First-principles data

Formula; Symmetry; System; Theory; Remark; Isotropic HFCC for ¹³C [MHz]; Dipolar ¹³C hyperfine coupling constant T (A∥ = a_iso + 2T) [MHz]
4H-SiC; P63mc; Cl on C's site next to vanadium (V, which isn't a vacancy) on Si's site, 4H polytype, charge 0, spin 1, on the quasi-cubic site of C and the quasi-cubic site of Si, about Cs symmetry, nucleus: C with 3 Si at 1.84 Å and 1 V at 1.98 Å, 1.98 Å from the atom with the most spin, mean of 3 alike; r2SCAN on HSE06 geometries; in a test radical the isotropic part was over 25% off the all-electron value; -9.13; 1.70